Q: What does r2SCAN+rVV10 give for Rb2Hg3Se4 [Ibam]?
A: The formation energy is -0.7 eV per atom.

Q: What does r²SCAN give for Y5IrSe4 [I4/mmm]?
A: The formation energy is -1.8 eV per atom.

Q: What does r2SCAN+rVV10 give for K3NaTh2Te6 [C2/m, #12]?
A: The formation energy is -1.4 eV per atom.

In the lab, SrCrO4 (monoclinic, P21/c) shows a formation enthalpy of -1435 kJ/mol.
Task: estimate the r²SCAN result for SrCrO4 [Cmcm].
Answer: formation energy -2.5 eV per atom

Task: estimate the r2SCAN+U result for Fe5P6TeO24 [P1, #1].
Answer: formation energy -2.1 eV per atom

Task: estimate the r2SCAN+U result for Sr5Ca3Mn4Fe4O24 [Cm, #8].
Answer: formation energy -2.4 eV per atom

Q: What does r2SCAN+U give for Ba3Cr2SbO9 [Ama2, #40]?
A: The formation energy is -2.6 eV per atom.

Q: What does r²SCAN give for Pd8Au2Ge [C2/m, #12]?
A: The formation energy is -0.2 eV per atom.